Computed values

The (233) surface of WReB (space group Ima2) was studied in r2SCAN, where its E_surf equals 3.16 J m⁻².

A (001)-oriented surface of Cs4O4Sn (space group P-421c) was studied in r2SCAN, where its E_surf equals 0.31 J m⁻².